DFT results

YAl2BN4 (space group P2/m) / PET-OMat-S (machine-learned potential) / formation energy -0.57 eV/atom
ordered FeAl1.5Ga0.5 (space group C2, #5) / GGA-PBEsol / formation energy -0.30 eV/atom
calcium aluminum antimonide (CaAl2Sb) (space group P4/mmm, #123) / optPBE-vdW / formation energy -0.28 eV/atom
C6H6IAs (space group P21/m, #11) / SCAN (remark: doubtful: it includes the strain energy of another functional's geometry) / formation energy 0.05 eV/atom
PbMgSSe (space group R3m, #160) / vdW-DF-cx (remark: doubtful: it includes the strain energy of another functional's geometry) / formation energy -0.99 eV/atom
ordered Sn0.5Ge0.25Si0.25N (space group I-42m, #121) / PET-OMat-S (machine-learned potential) / formation energy 0.08 eV/atom
HfSn3S8 (space group P3m1) / rev-vdW-DF2 / formation energy -0.82 eV/atom
intermetallic ScPd6Pb2 (space group P-62m, #189) / HSE / formation energy -0.64 eV/atom
Cr2NiPt5 (space group I4/mmm) / PET-OMat-S (machine-learned potential) / formation energy -0.24 eV/atom
titanium iron aluminum oxide (Ti4FeAl2O) (space group P-3m1, #164) / GAM (remark: doubtful: it relaxed to a cell whose proportions differ from the given one's by over 8%) / formation energy -0.62 eV/atom
tungsten cobalt gallium sulfide (W4CoGaS8) (space group F-43m, #216) / MACE-MPA-0 (machine-learned potential) / formation energy -0.53 eV/atom
intermetallic LiZrPdIn (space group P4/nmm, #129) / r²SCAN / formation energy -0.45 eV/atom
gold gallium selenide (Au2GaSe3) (space group Cc, #9) / PBEsol+D3(BJ) (remark: doubtful: it includes the strain energy of another functional's geometry) / formation energy -0.07 eV/atom
intermetallic NbRuCo (space group P63/mmc, #194) / RPA@r²SCAN / formation energy -0.18 eV/atom
hafnium vanadium platinum selenide (HfVPt2Se8) (space group P2/m, #10), magnetic ordering: ferromagnetic / r²SCAN+D3(BJ) / formation energy -0.73 eV/atom
KSn2As2 (space group R-3m) / r²SCAN / formation energy -0.36 eV/atom